Calculated properties

crystal & space group & system & functional & remark & result \\
\hline
MgCo4O5 & I-4m2 & - & DFT-PBEsol & - & net magnetic moment 1.02 μB/atom \\
A15 V3As & - & +0.5% biaxial strain in the (110) plane & DFT-r2SCAN & without LO-TO splitting & highest zone-center phonon frequency 319 cm-1 \\
PbSnSSe & Pmm2 & -3% uniaxial strain along [001] & DFT-PBEsol & - & volume 26.1 Å³/atom \\
Ga2AlN2As & P3m1 & - & DFT-PBEsol & - & density of states within about 0.4 eV of the Fermi level 0.126 states/eV per atom \\
La2RuAlO6 & P4/mmm & - & MACE-MPA-0 (machine-learned potential) & - & lowest optical phonon at the zone centre (negative if imaginary) 18.18 cm⁻¹ \\
ScGaSi2O7 & C2 & - & SevenNet-l3i5 (machine-learned potential) & - & bulk modulus 157 GPa \\
KRbSeBr6 & I-4m2 & - & r2SCAN+D3(BJ) & - & calculated band gap 1.97 eV \\
gold monoselenide & Fm-3m & - & PBE+D3(BJ) & - & density 11.41 g/cm³; mean distance to the nearest neighbour 2.718 Å; lattice constant a 5.435 Å; shortest distance from Au to another atom 2.718 Å \\
TiSi3O8 & P3m1 & -1.2% uniaxial strain along [1-100] & rigid-ion Morse (force field) & - & energy relative to the unstrained cell -7.795 meV/atom; uniaxial stress, positive in tension 1.824 GPa \\
NbCo2NiSi2 & Pmn21 & - & SevenNet-l3i5 (machine-learned potential) & - & lowest optical phonon at the zone centre (negative if imaginary) 79.77 cm⁻¹ \\
AgBiO2 & P4mm & at 4.5 GPa & PET-OMAD-S (machine-learned potential) & - & volume 14.1 Å³/atom \\
CoNiGe2 & Pmn2_1 & on the lattice of CoNiSi2 & DFT-PBEsol & - & density of states within about 0.2 eV of the Fermi level 0.357 states/eV per atom \\